{"compound": "rutile GeO₂", "space_group": "P4₂/mnm, No. 136", "system": "arsenic atom occupying a germanium lattice site paired with an arsenic atom occupying a germanium lattice site, most stable geometry for each charge state", "method": "DD-r2SCAN", "remark": "not checked against measurements", "relaxation volume in charge state 0 [Å³]": 8.8, "biaxial strain coefficient of the formation energy, (001) plane, tensile strain positive, charge state q = 0 [meV/%]": -128, "strain coefficient of the formation energy for uniaxial stress along [100], tension positive, charge state q = 0 [meV/%]": -34}
{"compound": "4H-SiC", "system": "carbon self-interstitial paired with an arsenic atom occupying a silicon lattice site, most stable geometry for each charge state", "method": "DFT-r2SCAN", "remark": "not checked against measurements", "relaxation volume (charge state -1, electron reservoir at the VBM) [Å³]": 14.7, "relaxation volume (charge state -1, electron reservoir at the CBM) [Å³]": 14.3, "dΔE_f/dε for (001) in-plane biaxial strain (positive in tension), q = -1, ε_F = 0 at the VBM [meV/%]": -450, "lowest slope of formation energy vs. tensile strain among defect orientations, uniaxial stress along [100], charge -1, Fermi level at the valence band maximum [meV/%]": -269, "maximum strain derivative of the defect formation energy over orientations, uniaxial tension along [100], charge state -1, Fermi level at the VBM [meV/%]": -18}
{"compound": "monoclinic HfO₂", "space_group": "P2₁/c, No. 14", "system": "missing oxygen atom paired with a lanthanum atom occupying a hafnium lattice site, most stable geometry for each charge state", "method": "DFT-r2SCAN", "remark": "not checked against measurements", "relaxation volume (charge state +1, electron reservoir at the VBM) [Å³]": 7.4, "relaxation volume (charge state +1, electron reservoir at the CBM) [Å³]": 8.3, "dΔE_f/dε for (001) in-plane biaxial strain (positive in tension), q = +1, ε_F = 0 at the VBM [meV/%]": -132, "formation energy strain slope, uniaxial tension ∥ [100], q = +1, E_F − E_VBM = 0 [meV/%]": 2}
{"compound": "wurtzite AlN", "space_group": "P63mc", "system": "Ga on Al's site next to S on N's site, in its lowest form at each charge", "method": "DFT-HSE06", "remark": "not checked against measurements", "relaxation volume (charge state -1, electron reservoir at the VBM) [Å³]": 20.0, "relaxation volume (charge state -1, electron reservoir at the CBM) [Å³]": 13.0, "dΔE_f/dε for (001) in-plane biaxial strain (positive in tension), q = -1, ε_F = 0 at the VBM [meV/%]": -424, "lowest slope of formation energy vs. tensile strain among defect orientations, uniaxial stress along [100], charge -1, Fermi level at the valence band maximum [meV/%]": -152, "maximum strain derivative of the defect formation energy over orientations, uniaxial tension along [100], charge state -1, Fermi level at the VBM [meV/%]": -149}
{"compound": "α-Ge", "system": "monovacancy paired with a substitutional antimony atom, most stable geometry for each charge state", "method": "DD-r2SCAN", "relaxation volume (charge state -2, electron reservoir at the VBM) [Å³]": -8.3, "relaxation volume (charge state -2, electron reservoir at the CBM) [Å³]": -23.8, "lower bound over defect orientations of the formation energy change per unit tensile biaxial strain in the (001) plane, charge -2, Fermi level at VBM [meV/%]": 30, "max. slope of formation energy vs. (001) biaxial tensile strain across orientational variants of the defect, q = -2, E_F = VBM [meV/%]": 90, "lowest slope of formation energy vs. tensile strain among defect orientations, uniaxial stress along [110], charge -2, Fermi level at the valence band maximum [meV/%]": 3, "maximum strain derivative of the defect formation energy over orientations, uniaxial tension along [110], charge state -2, Fermi level at the VBM [meV/%]": 85}
{"compound": "C", "space_group": "Fd3̄m, No. 227", "system": "monovacancy paired with a substitutional selenium atom, in the most stable geometry along its diffusion pathway", "method": "DFT-PBEsol", "remark": "depends on the cell's size; a rival form or path lies close; the same calculation in r2SCAN missed its lab check", "relaxation volume in charge state 0 [Å³]": 5.1}